{"formula": "In5GaP5As", "sg": "No. 8", "case": "substitutional Te on the P site (site 5 of 5), site fraction 1/15", "xc": "DFT (r2SCAN)", "remark": "doubtful", "substitution energy [eV]": 0.73}
{"formula": "SnPt2STe3Se2", "sg": "No. 8", "xc": "r2SCAN+D3(BJ)", "remark": "doubtful: the cell and its end members may not have kept one structure", "energy relative to the composition-weighted average of SnPt2SSe5 and SnPt2STe5 in their Cm forms [meV per atom]": 26.52}